Q: What does PBEsol give for Al$_2$B$_4$N$_3$P$_3$ (No. 21)?
A: The volume is 10.1 Å³/atom.

Task: estimate the r2SCAN result for GeSi$_{10}$C (No. 156) (under biaxial strain of -0.75% in the (11$\bar{2}$0) plane) (remark: without LO-TO splitting).
Answer: highest zone-center phonon 746 cm-1

Q: What does SevenNet-0 (machine-learned potential) give for VNi6Bi (P4/mmm) (-2% biaxial strain in the (001) plane)?
A: The energy relative to the unstrained cell is 7.495 meV/atom and the mean in-plane stress, positive in tension is -5.198 GPa.

Q: What does HSE06 give for the Ag-Pt-Zn compound Ag$_2$Pt$_3$Zn (No. 123)?
A: The volume is 15.6 Å³/atom.

Task: estimate the PBEsol result for Zr4LiZn3 (P4/mmm) (remark: without LO-TO splitting).
Answer: highest zone-center phonon 410 cm-1

Q: What does r2SCAN give for calcium gold manganese silicide (CaAuMnSi$_2$) (No. 119)?
A: The lowest optical phonon at the zone centre (negative if imaginary) is 95.23 cm⁻¹.

Task: estimate the HSE03 result for the Cu-Ir-Ag compound Cu$_2$IrAg (No. 123) (remark: doubtful).
Answer: mean Fermi velocity 5.681 10⁵ m/s

Q: What does PBEsol give for tantalum nitride (TaN) (No. 109) (under biaxial strain of +1.6% in the (001) plane)?
A: The calculated smallest direct gap is 0.695 eV.

Q: What does HSE06 give for La2Rh3Ge (R-3m) (-1.5% biaxial strain in the (0001) plane)?
A: The calculated band gap is 0.00 eV.

Task: estimate the r2SCAN result for tantalum niobium tungsten carbide (TaNbW$_2$C$_3$) (No. 160).
Answer: density of states within about 0.2 eV of the Fermi level 0.424 states/eV per atom

Task: estimate the r2SCAN result for Y3Co2Ga (P4/mmm).
Answer: lowest optical phonon at the zone centre (negative if imaginary) 73.84 cm⁻¹

Q: What does LDA give for Al$_2$InPAs$_2$ (No. 119)?
A: The bulk modulus is 75 GPa.

Q: What does r2SCAN+rVV10 give for ordered MgS$_{0.2}$Se$_{0.6}$Te$_{0.2}$ (No. 160)?
A: The hole mass (harmonic mean over directions) is 0.516 m_e.

Task: estimate the PET-OMat-S (machine-learned potential) result for actinium indium selenide (AcInSe$_2$) (No. 166).
Answer: elastic constant C44 17.18 GPa, Poisson's ratio (Hill average) 0.283, longitudinal speed of sound in a polycrystal 2.969 km/s, transverse speed of sound in a polycrystal 1.632 km/s and elastic Debye temperature 166.3 K

Task: estimate the PBEsol result for the Pt-Al compound Pt$_2$Al (No. 225).
Answer: density of states within about 0.2 eV of the Fermi level 0.321 states/eV per atom, mean Fermi velocity 9.656 10⁵ m/s, Drude plasma energy (mean over directions) 7.625 eV and resistivity times mean free path, ρλ (mean over directions) 9.404 10⁻¹⁶ Ω m²

Task: estimate the r2SCAN result for ordered In$_{0.6}$Al$_{0.4}$P$_{0.4}$As$_{0.6}$ (No. 160).
Answer: lowest optical phonon at the zone centre (negative if imaginary) 37.25 cm⁻¹

Q: What does PBEsol give for lithium silver titanium selenide (Li$_2$Ag$_2$TiSe$_4$) (No. 21) (remark: doubtful)?
A: The electron effective mass is 1.21 m_e.

Q: What does PBEsol give for Ga4AsP2Sb (I-4)?
A: The Vickers hardness (empirical estimate) is 6.638 GPa, the longitudinal speed of sound in a polycrystal is 5.121 km/s, the transverse speed of sound in a polycrystal is 2.984 km/s and the elastic Debye temperature is 348.6 K.

Task: estimate the WC result for the Hf-Fe-Pd compound HfFe$_4$Pd (No. 216).
Answer: magnetic moment 1.35 μB/atom

Task: estimate the PET-OMAD-S+D3(BJ) (machine-learned potential) result for Lu$_2$YF$_3$Br$_6$ (No. 12) (ε = +1% along [001], all other strain components zero) (remark: without LO-TO splitting).
Answer: highest zone-center phonon 475 cm-1

Q: What does PBEsol give for Ta2NbAsN2 (Amm2)?
A: The elastic Debye temperature is 532.9 K.

Task: estimate the r2SCAN result for Ga$_2$InIr$_3$Hf$_3$Mg$_3$ (No. 44) (remark: doubtful).
Answer: electron effective mass 1.21 m_e

Q: What does optPBE-vdW give for the Ca-Pt-Li compound CaPtLi$_2$ (No. 123)?
A: The bulk modulus is 38 GPa.

Q: What does r2SCAN+D3(BJ) give for BaSb$_2$As$_2$O$_{11}$ (No. 166)?
A: The electron effective mass is 0.37 m_e.

Task: estimate the r2SCAN+D3(BJ)+SOC result for Zr2ZnN (Cmcm).
Answer: formation energy -1.19 eV/atom

Task: estimate the vdW-DF3-opt1 result for BaZn3Al4 (P4/mmm).
Answer: volume 19.9 Å³/atom

Q: What does MS2 give for Ba$_2$TeH$_2$ (No. 139)?
A: The calculated band gap is 1.89 eV.

Task: estimate the SevenNet-l3i5 (machine-learned potential) result for LiEuSF (No. 129).
Answer: lowest optical phonon at the zone centre (negative if imaginary) 71.51 cm⁻¹

Q: What does HSE06 give for Nb2CoIr (P4/mmm)?
A: The density of states within about 0.4 eV of the Fermi level is 0.739 states/eV per atom, the highest zone-centre vibration of the computed cell is 268.8 cm⁻¹ and the energy of mixing from NbIr and NbCo in the P4/mmm structure is 2.069 meV/atom.

Task: estimate the r2SCAN result for ordered SrCd$_2$Al$_{0.5}$In$_{0.5}$Si (No. 5).
Answer: lowest optical phonon at the zone centre (negative if imaginary) 49.99 cm⁻¹

Q: What does r2SCAN give for Ag$_3$PS$_4$ (No. 31) (under biaxial strain of -1% in the (100) plane)?
A: The lowest optical phonon at the zone centre (negative if imaginary) is 24.37 cm⁻¹, the mean electronic relative permittivity is 6.478 and the long-wavelength refractive index (mean over directions) is 2.545.

Task: estimate the LDA result for ordered Cd$_{0.5}$Zn$_{1.5}$AuAg$_3$ (No. 12).
Answer: density of states within about 0.4 eV of the Fermi level 0.259 states/eV per atom